First-principles data

the reaction IrCl(CO)3* → IrCl(CO)2* + CO* on Si-terminated IrSi(011) (axes b < a < c) precovered with 7.6 I per nm² (1.57 nm² cell) was studied in r2SCAN+rVV10//rev-vdW-DF2 (remark: the same calculation in rev-vdW-DF2 missed its lab check on clean surfaces' barriers; no saddle was found on the path; it binds differently on the clean surface), where its coverage-induced shift of the proposed path's energy maximum (vs. clean surface, gas-phase reference) equals 3.48 eV.
RuCl₄* → RuCl₃* + Cl* on a RuSi(110) slab (CsCl type, Ru/Si-terminated) with a preadsorbed Si coverage of 14.4 nm⁻² (simulation cell of 0.97 nm² in the surface plane) was studied in RPBE//rev-vdW-DF2 (remark: no saddle was found on the path; further bonds break past the saddle; it binds differently on the clean surface), where its coverage-induced shift of the proposed path's energy maximum (vs. clean surface, gas-phase reference) equals 2.13 eV.
the reaction O2* → 2 O* on Ir(211) precovered with 1.6 acac per nm² (1.82 nm² cell, acac: acetylacetonate) was studied in r2SCAN+rVV10//rev-vdW-DF2 (remark: the same calculation in rev-vdW-DF2 missed its lab check on clean surfaces' barriers; the layer has a lower arrangement that the search missed; the search may have missed a lower arrangement of the layer; no saddle was found on the path; the clean surface's cell may differ in width), where its coverage-induced shift of the proposed path's energy maximum (vs. clean surface, gas-phase reference) equals 0.07 eV.